We ran DFT-PBE on MgSb2(001) (space group P21/m) (8.4 Å thick layer) and found that its E_surf is 0.35 J/m^2.
We ran MACE-MPA-0 (machine-learned potential) on the (11-20) surface of Ti2CoCuSb2 (space group R3m) (6.3 Å film) and found that its E_surf is 1.28 J/m^2.
We ran vdW-DF-C09 on CuPt-ordered In2AsSb(11-20) (space group R3m) (4.4 Å thick layer) (remark: doubtful: it includes the strain energy of another functional's geometry) and found that its E_surf is 0.49 J/m^2.
We ran DFT (LDA) on TiMoN2(11-20) (space group P-6m2) (5.7 Å thick layer) and found that its E_surf is 2.73 J/m^2.
We ran PBE+D3(BJ) on BaMgC2O6(11-20) (space group R-3m) (10.2 Å thick layer) (remark: doubtful: it includes the strain energy of another functional's geometry) and found that its E_surf is 0.93 J/m^2.
We ran vdW-DF on MoSiC2(11-20) (space group P3m1) (7.8 Å thick layer) (remark: doubtful: it includes the strain energy of another functional's geometry) and found that its E_surf is 1.96 J/m^2.
When the (11-20) surface plane of dibarium nitride (Ba2N) (space group R-3m) (10.1 Å thick layer) is calculated with DFT-PBEsol, the E_surf is 0.59 J/m^2.
We ran DFT-PBE on NbMo(010) (space group Cmmm) (6.9 Å thick layer) and found that its E_surf is 2.58 J/m^2.
When the (0001) surface plane of germanium (Ge) (space group P63/mmc) (5.0 Å thick layer) is calculated with revPBE (remark: doubtful: it includes the strain energy of another functional's geometry), the E_surf is 0.10 J/m^2. When Ge (Fd-3m) is measured, the surface energy is 1.06 J/m² ({111} implied).
When the (110) surface of TaNbRu2 (space group P4/mmm) (4.3 Å film) is calculated with DFT-PBE, the E_surf is 2.32 J/m^2.
When the (001) surface plane of iron trigallide (FeGa3) (space group P42/mnm) (9.8 Å thick layer) is calculated with AM05 (remark: doubtful: it includes the strain energy of another functional's geometry), the E_surf is 1.99 J/m^2.
We ran DFT (LDA) on TiCrSb2(10-10) (space group P-3m1) (14.0 Å thick layer) (remark: doubtful: it includes the strain energy of another functional's geometry) and found that its E_surf is 1.40 J/m^2.